Calculated properties

Crystal & Space group & Case & Theory & Average DOS within approximately ±0.4 eV of the Fermi level [states/eV per atom] \\
\hline
La$_{4}$Ag$_{3}$Sn & I4/mmm, tetragonal & tin-site aluminum (Al$_{\mathrm{Sn}}$), 1 in 4 & r²SCAN+SOC & 0.967 \\
ZrNi4In & F-43m & Sn substituting for In, 25% Sn & GGA-PBEsol & 0.852 \\